- ZnSnSb2 [I-42d], under uniaxial strain of -2% in the [110] direction: r²SCAN (remark: doubtful: the gap is so narrow that the bands may be crossed or inverted) theoretical VBM–CBM gap 0.09 eV; vs expt.: unstrained ZnSnSb2 (chalcopyrite, I-42d): band gap 0.4 eV
- B2 CoAl: HSE03 theoretical VBM–CBM gap 0.00 eV; vs expt.: band gap 0 eV (metallic, no gap)
- ordered Zn0.5Cd0.5Cl2 [P222_1]: HSE theoretical VBM–CBM gap 4.97 eV
- PdAl2 [Fm-3m], sheared by +6.75% between the [110] and [001] axes: HSE theoretical VBM–CBM gap 0.00 eV
- B2NP [Pmn2_1], sheared by +1.8% between the [100] and [010] axes: HSE theoretical VBM–CBM gap 1.00 eV
- Ba3Ti2S7 [I4/mmm], P = 0.5 GPa: HSE (remark: doubtful) theoretical VBM–CBM gap 0.61 eV
- pyrite-type SnO2: HSE theoretical VBM–CBM gap 2.67 eV; vs expt.: SnO2 (P42/mnm): band gap 3.47 eV (298 K)
- FeSi-type RhSi: PBEsol+DMFT theoretical VBM–CBM gap 0.00 eV